Calculated properties

[G0W0@ωB97X-D3(BJ)//ωB97X-D3(BJ)] gaseous hfac, name: the neutral radical of the hexafluoroacetylacetonato ligand (remark: not checked against measurements): vertical ionization energy from occupied level 13 (counted from the HOMO, degenerate levels as one) = 17.1 eV, vertical ionization energy from occupied level 14 (counted from the HOMO, degenerate levels as one) = 17.5 eV, vertical ionization energy from occupied level 15 (counted from the HOMO, degenerate levels as one) = 17.5 eV, vertical ionization energy from occupied level 16 (counted from the HOMO, degenerate levels as one) = 18.3 eV, vertical ionization energy from occupied level 17 (counted from the HOMO, degenerate levels as one) = 19.9 eV, vertical ionization energy from occupied level 18 (counted from the HOMO, degenerate levels as one) = 21.0 eV
[G0W0@ωB97X-D3(BJ)//ωB97X-D3(BJ)] gaseous YH(NEtMe)2, name: bis(ethylmethylamido)hydridoyttrium (remark: not checked against measurements): vertical ionization energy from occupied level 13 (counted from the HOMO, degenerate levels as one) = 14.9 eV, vertical ionization energy from occupied level 14 (counted from the HOMO, degenerate levels as one) = 15.4 eV, vertical ionization energy from occupied level 15 (counted from the HOMO, degenerate levels as one) = 15.8 eV, vertical ionization energy from occupied level 16 (counted from the HOMO, degenerate levels as one) = 18.9 eV, vertical ionization energy from occupied level 17 (counted from the HOMO, degenerate levels as one) = 19.1 eV, vertical ionization energy from occupied level 18 (counted from the HOMO, degenerate levels as one) = 21.3 eV
[G0W0@ωB97X-D3(BJ)//ωB97X-D3(BJ)] gaseous YCl3(OMe2), name: trichloro(dimethyl ether)yttrium (remark: not checked against measurements): vertical ionization energy from occupied level 13 (counted from the HOMO, degenerate levels as one) = 23.7 eV, vertical ionization energy from occupied level 14 (counted from the HOMO, degenerate levels as one) = 25.3 eV, vertical ionization energy from occupied level 15 (counted from the HOMO, degenerate levels as one) = 32.9 eV, vertical ionization energy from occupied level 16 (counted from the HOMO, degenerate levels as one) = 33.1 eV, vertical ionization energy from occupied level 17 (counted from the HOMO, degenerate levels as one) = 34.6 eV
[G0W0@ωB97X-D3(BJ)//ωB97X-D3(BJ)] gaseous NbF4(OtBu), name: (tert-butoxo)tetrafluoroniobium (remark: not checked against measurements): vertical ionization energy from occupied level 13 (counted from the HOMO, degenerate levels as one) = 15.9 eV, vertical ionization energy from occupied level 14 (counted from the HOMO, degenerate levels as one) = 16.2 eV, vertical ionization energy from occupied level 15 (counted from the HOMO, degenerate levels as one) = 16.6 eV, vertical ionization energy from occupied level 16 (counted from the HOMO, degenerate levels as one) = 16.6 eV, vertical ionization energy from occupied level 17 (counted from the HOMO, degenerate levels as one) = 16.7 eV, vertical ionization energy from occupied level 18 (counted from the HOMO, degenerate levels as one) = 17.0 eV